At the DFT (PBEsol) level, tetragonal NbTiCN (P4/mmm, #123) shows a lattice constant a of 3.075 Å, a unit-cell parameter c of 4.327 Å, a D$_{calc}$ of 6.769 g/cm^3, a nearest-neighbor distance averaged over all atoms of 2.163 Å and a shortest nearest-neighbor distance of 2.163 Å.

At the DFT (PBEsol) level, trigonal Ga$_{3}$InB$_{2}$P$_{6}$ (P3m1, #156) shows a lattice constant a of 3.654 Å and a unit-cell parameter c of 18.55 Å.

At the DFT (PBE) level, an Al-for-Sn substitution (4-fold site) in tetragonal Sn$_{3}$N$_{4}$ (I4$_{1}$/amd, #141) (1 out of 12) shows a lattice constant a of 6.411 Å, a unit-cell parameter c of 9.095 Å, an average nearest-neighbor distance at the 4-coordinate dopant site of 1.996 Å and a ΔV$_{atom}$/V$_{atom}$ of -2.081 %.

At the r2SCAN+rVV10 level, a P-for-Te substitution (site 4 of 4) in monoclinic SnGe$_{4}$SeTe$_{4}$ (Cm, #8) (1 out of 12) shows a lattice constant a of 7.111 Å, a b of 4.162 Å, a unit-cell parameter c of 17.94 Å, an average nearest-neighbor distance at the 3-coordinate dopant site of 2.480 Å and a ΔV$_{atom}$/V$_{atom}$ of -3.448 %.